DFT results

DFT-HSE06 predicts that Pd on In's site in zinc-blende InP (space group F-43m) (remark: a charge may not be stable) has a q_min (lowest stable charge state) of -2 e.

RPBE//rev-vdW-DF2 gives SiI3OC(CH3)(CHC(CH3)(O))* → SiI2OC(CH3)(CHC(CH3)(O))* + I* on Co/Si-terminated CoSi(100) (remark: not checked against measurements; a lower, chelated state may have been missed; an adsorbate has partly split) a ΔE_rxn (species adsorbed separately) of -1.59 eV.

DFT-r2SCAN gives HfO2 (space group P21/c) (baddeleyite structure, axes a < b < c, β = 100°, in shear on (110) along [00-1], other stresses relaxed) a strain perpendicular to the slip plane at a shear strain of 12.2% of 0.0 %.

DD-PBE0 predicts that Cl_i defect in amorphous In-Zn oxide, cation ratio In:Zn = 1:3 (at a site where it rests at charge -1 as a chloride ion, with Cl bonded to Zn at 2.51 Å, Zn at 2.53 Å, In at 2.71 Å, Zn at 2.75 Å, Fermi level at the conduction band minimum, against ½Cl2) (remark: a learned potential made the glass; not checked against measurements; one site in one model) has an energy required to form the defect in charge state -1 of -0.68 eV.

PBEsol at r2SCAN's lattice gives a Li–Si defect pair (Li_Zn–Si_Ga) in InGaZnO4 (space group P2/m) (Ga and Zn ordered in rows, charge 0, C1 symmetry) an interatomic distance d_Si–O from the defect Si, averaged over 4 adjacent O atoms of 1.680 angstrom.

r2SCAN+rVV10 predicts that one Ni adatom on free-standing monolayer h-BN with a four-atom hole (one N and its three neighbours) whose 6 rim atoms are replaced by O (at the transition state for passing through) has an atom-to-midplane distance of the sheet of 0.00 angstrom, a Bader charge of Ni of 0.24 e, a m_Hirshfeld(Ni) of 1.53 Bohr magnetons, a M_tot of 2 Bohr magnetons, a shortest Ni–O distance d_min of 2.08 angstrom and an energy cost of deforming the sheet of 0.08 eV.

r2SCAN+rVV10//rev-vdW-DF2 predicts that the decomposition step of surface-bound cyclic CH(SiCl3)CHCHCHCH to cyclic CH(SiCl2)CHCHCHCH plus adsorbed Cl on Ni/Si-terminated NiSi(111) (remark: the same calculation in rev-vdW-DF2 missed its lab check) has an activation barrier relative to the adsorbed reactant of 1.29 eV and a saddle-point energy with respect to the gaseous reactant of -0.98 eV.

r2SCAN+rVV10 on r2SCAN geometries gives an additional In atom in organosilicate glass (SiCOH) containing one CH3 group for every three Si (charge +1, Fermi level at mid-gap, mean over cells' lowest sites) (remark: not checked against measurements; the glass is a bond-switching model) a dissolution energy relative to bulk In of 0.70 eV and an E_sol vs. isolated In atom of -1.94 eV.

rev-vdW-DF2 gives Nb/1H-TaS2 monolayer with one upper-face S monovacancy (one Nb atom, no substrate) (remark: the same calculation in r2SCAN+rVV10 missed its lab check) a binding strength at the deepest site, measured from the isolated atom (positive if bound) of 6.49 eV, a ΔE_TS for atom permeation, referenced to the gas-phase atom of -4.23 eV, an energy of the Nb atom at its global minimum site, bulk Nb as reference of 0.86 eV, a transition-state energy of through-layer migration, bulk niobium as reference of 3.12 eV, a most favorable site energy, adatom on the perfect sheet as reference of 0.39 eV and an energy at the top of the pass-through path measured from the adatom state on the pristine monolayer of 2.65 eV.

DFT-r2SCAN gives an O atom (bonded to 3 In; 2.71 Å from the defect) at an O vacancy holding one H (charge -1; as H on metal; the missing O was bonded to 2 In and 2 Zn; nearest metals Zn at 1.5 Å, Zn at 2.1 Å, In at 2.5 Å, In at 2.5 Å and In at 2.9 Å) in amorphous In-Ga-Zn oxide (In:Ga:Zn = 2:1:1) (remark: not checked against measurements; a learned potential made the glass; it may ionize in a larger cell; metals trap two of the electrons, and in HSE06 such forms are almost never as stable as charge +1; includes a lasting rearrangement of the glass; without the cell's charged background, about 0.2 eV higher per unit of positive charge; with the core hole its sign may differ) an O 1s binding energy shift in the initial-state approximation, relative to the O mean in the pristine film of -0.12 eV and an initial-state contribution to the O 1s binding energy shift, referenced to the same atom with no defect present of 0.04 eV.

r2SCAN ΔSCF on HSE06 geometries predicts that an O atom (bonded to 2 Si at 1.59 to 1.62 Å with an angle of 128°; 2.4 Å into the amorphous SiO2 from the Si/SiO2 interface at the channel's upper face) in a stack of Al2O3/SiO2 on a (001)-oriented silicon substrate (remark: atoms' shifts narrowly missed their lab check; one small model of the interface) has an O 1s BE shift (vs. mean line inside the a-SiO2 on top of the channel) of -0.22 eV.

DFT-r2SCAN gives P_Al at the Σ5 (210)[001] STGB in L1₂ Al3Sc (substituting on the most open Al site, one solute atom per 1.12 nm²) (remark: not checked against measurements) a solute binding energy relative to a substitutional site in bulk Al3Sc, negative if bound of -0.48 eV.

LAK gives MoAl12 (space group Im-3) (r2SCAN structure) a Sharvin conductance per unit area through the (001) plane of 0.330 ×10¹⁵ S/m², a Sharvin conductance per unit area through the (110) plane of 0.345 ×10¹⁵ S/m² and a Sharvin conductance per unit area through the (111) plane of 0.341 ×10¹⁵ S/m².

DFT-r2SCAN predicts that an O atom (bonded to 2 In and 2 Zn; 3.36 Å from the defect) at an O vacancy (charge +2; the missing O was bonded to 2 In and 2 Zn; nearest metals Zn at 2.3 Å, In at 2.6 Å, Zn at 2.8 Å, In at 2.8 Å and Ga at 3.1 Å) in In-Ga-Zn oxide (amorphous, 5:1:3 metal atomic ratio) (remark: not checked against measurements; a learned potential made the glass; includes a lasting rearrangement of the glass; without the cell's charged background, about 0.2 eV higher per unit of positive charge; with the core hole its sign may differ) has an O 1s binding energy shift in the initial-state approximation, relative to the O mean in the pristine film of 0.53 eV and an initial-state contribution to the O 1s binding energy shift, referenced to the same atom with no defect present of 0.20 eV.

r2SCAN with spin–orbit coupling gives Y2MgCu2 (space group P4/mbm) (r2SCAN structure) a (ρ₀λ)_a, constant mean free path of 12.4 ×10⁻¹⁶ Ω m², a ρ₀λ product along c (constant mean free path approximation) of 11.1 ×10⁻¹⁶ Ω m² and a ρλ (constant λ, from direction-averaged σ) of 11.9 ×10⁻¹⁶ Ω m².

transition-state theory on r2SCAN+rVV10 (no better than guessing on published processes) gives the initial uptake of MoCl5 after the inhibitor aniline (100 Pa; a layer with a one-molecule gap in each cell wherever it stays) on bare Mo(110) versus 4H-SiC(0001), with one OH on each top Si atom (precursor at 10 Pa) (remark: this method missed its lab check on sticking probabilities; first steps on ideal surfaces, not a film's selectivity; this approach missed its lab check on selectivity; uptake on Mo(110) may be too high; uptake on hydroxylated SiC may be too high) a log10(rate on Mo(110) / rate on hydroxylated SiC) at 250 °C of 8.4, a log10(rate on Mo(110) / rate on hydroxylated SiC) at 400 °C of 7.9 and a log10(rate on Mo(110) / rate on hydroxylated SiC) at 550 °C of 7.6.

r2SCAN+rVV10 predicts that a coherent epitaxial Ag film on Ir(111) (1 monolayer) has an E_vac − E_F of 4.97 eV, a shortest distance between the first layer and substrate Ir atoms of 2.88 angstrom, a mean Bader charge per first-layer atom of 0.05 e, a magnitude of the topmost atomic layer's Hirshfeld magnetic moment per atom (spin only) of 0.00 Bohr magnetons and a d-band center (ε_d) of the topmost layer relative to E_F of -4.38 eV.

ωB97M-V/C-PCM//B3LYP-D4 gives water-induced Si–Si bond scission in the SiH2(OH)-Si(SiH3)3 cluster model of silicon in aqueous solution (3 further explicit waters, in pure water, direct path with no adduct) (remark: this method missed its lab check; the change with temperature is unreliable) a base-10 logarithm of the per-bond Eyring rate (s⁻¹) in neat water at 80 °C of -0.8 and a base-10 logarithm of the per-bond Eyring rate (s⁻¹) in neat water at 160 °C of 0.5.

r2SCAN+rVV10 gives a free-standing (100) film of 7 cation layers cut from rock salt (Fm-3m) MgO (3×3 cell, bare, doped with 1 Ca for Mg per 79 Å² cell, dopants in the outermost cation layer) (remark: not checked against measurements; the k-mesh can miss a band edge) a vacuum level on the side nearer the dopants minus the valence band edge energy of 5.07 eV, an ionization energy at the surface far from the dopants of 5.46 eV, an electron affinity E_ea of the film face nearer the dopant atoms of 1.05 eV, an electron affinity χ on the far side of the film of 1.45 eV and a theoretical bandgap energy (counting any surface states) of 4.0 eV.

ωB97M-V/SMD//B3LYP-D4 gives Si-N bond breaking by HF(aq) together with H3O⁺(aq) in a cluster model of polysilazane or H-rich silicon nitride (SiH(NH2)2-NHSiH3) (3 further explicit waters, etchant at 1 mol/L, its parts already together, associative path) (remark: this method missed its lab check; probably overstates the barrier, as another protonated group would leave first; ωB97M-V's Si-N barriers are far below those from measured etch rates) an overall free-energy barrier ΔG‡ (25 °C, largest climb from the reactants or any earlier minimum) of 26.2 kJ/mol and a log10(k_Eyring/s⁻¹) per bond at 25 °C with 1 mol/L pre-associated etchant of 8.2.

DFT-r2SCAN predicts that an Er-on-Si substitution (Er_Si) in 3C-SiC (space group F-43m) (charge -1) has an Er–C interatomic distance (4 closest C neighbours) of 2.19 angstrom and a stretching force constant between erbium and each of its 4 nearest carbon atoms of 13.0 eV/Å².

LAK + Landauer transport predicts that Si at the Σ11 STGB (boundary plane (113), tilt axis [1-10]) in fcc Cu (substituting for Cu, 1.18 solute atoms per nm²) (remark: the same calculation in r2SCAN missed its lab check on pure metals' clean boundaries; may not be converged) has an additional specific resistance due to the solute of 0.061 fΩ m², a specific resistance (resistance × area) of 0.128 fΩ m², an electron reflection coefficient R (mean) of 12.7 % and a Landauer G/A of 0.9885 ×10¹⁵ S/m².

HSE06 (partly with r2SCAN force constants) + T-matrix and Boltzmann transport predicts that O on P's site in zinc-blende GaP (space group F-43m) (charge +1, no free-carrier scattering, 1e20 defects/cm³) (remark: the same calculation in r2SCAN missed its lab check on dopants that give free carriers) has an average phonon-defect scattering rate at 0.5 THz due to the mass difference only of 0.00040 ns⁻¹, an average phonon-defect scattering rate at 1 THz due to the mass difference only of 0.0068 ns⁻¹, an average phonon-defect scattering rate at 1.5 THz due to the mass difference only of 0.038 ns⁻¹, an average phonon-defect scattering rate at 2 THz due to the mass difference only of 0.14 ns⁻¹ and an average phonon-defect scattering rate at 3 THz due to the mass difference only of 1.4 ns⁻¹.

r2SCAN molecular dynamics gives the recoil ejection of H from the surface of (2×1)-reconstructed Si(100) surface with one H per dimer atom, to which 0.8 HCl per nm² are then added (kick along the outward normal to the H atom, which has 1 H-Si bond to the surface and lies 0.49 Å below the highest atom, 1.18 nm² cell at 0 K) (remark: this method missed its lab check on differences between elements' cohesive energies; from the kinematics of one elastic head-on hit from behind, so not a sputtering threshold) a He ion energy at which the maximum energy transfer equals the threshold recoil energy of 5.59 eV, a Ne ion energy at which the maximum energy transfer equals the threshold recoil energy of 19.8 eV, an Ar ion energy at which the maximum energy transfer equals the threshold recoil energy of 37.5 eV, a Kr ion energy at which the maximum energy transfer equals the threshold recoil energy of 76.6 eV, a Xe ion energy at which the maximum energy transfer equals the threshold recoil energy of 119 eV and a threshold electron energy for knock-on ejection of 1.65 keV.